formula  case  theory  remark  solute-induced increase in specific grain boundary resistance [fΩ m²]  RA product [fΩ m²]  electron reflection coefficient R (mean) [%]  G/A (Landauer) [×10¹⁵ S/m²]
W substituting for Si at the (113) twin boundary in C54 TiSi2  1.4 solute atoms per nm², with a the shortest axis and c the longest  LAK + Landauer transport  the same calculation in r2SCAN missed its lab check on pure metals' clean boundaries; may not be converged  0.030  1.69  50.6  0.2992
Ta at the Σ3 (112)[1-10] twin (coherent, symmetric tilt) in bcc W  on W sites, solute coverage 8.13 atoms/nm²  r²SCAN + Landauer transport  this method missed its lab check on pure metals' clean boundaries; the solute hardly binds there; the solute's site lies off the boundary plane; may not be converged  0.247  1.24  51.0  0.4104